{"compound": "1T-HfSe₂", "system": "+1.5% uniaxial strain along [0001]", "method": "MN12-SX", "effective mass of electrons [m_e]": 0.52}
{"compound": "C₁₆H₁₅", "space_group": "P1̄", "method": "DFT (LDA)", "remark": "doubtful", "effective mass of electrons [m_e]": 1.89}
{"compound": "ordered Hf₀.₅Zr₀.₅Si₂C₃", "space_group": "Cm", "system": "+1% biaxial strain in the (001) plane", "method": "DFT-HSE06", "effective mass of electrons [m_e]": 0.34}
{"compound": "Cs₂SnBrCl₃I₂", "space_group": "Amm2", "method": "EV93", "effective mass of electrons [m_e]": 0.54}
{"compound": "CsBrF₂", "space_group": "R3̄m", "system": "on the lattice of CsClF2", "method": "HLE17", "effective mass of electrons [m_e]": 2.19}
{"compound": "orthorhombic KNbO₃", "system": "+4.5% shear strain between [001] and [100]", "method": "r2SCAN-L", "remark": "doubtful: the cells may differ in a second way, such as a distortion that only some of them made, so their differences needn't come from the stated change", "effective mass of electrons [m_e]": 0.61}
{"compound": "NaGeBiTe₃", "space_group": "P3m1", "system": "+1% uniaxial strain along [0001]", "method": "DFT-HSE06", "effective mass of electrons [m_e]": 0.18}
{"compound": "ordered In₀.₇₅Ga₀.₂₅Se", "space_group": "P3m1", "system": "-2.4% uniaxial strain along [11-20], other dimensions held", "method": "DFT (LDA)", "effective mass of electrons [m_e]": 0.07}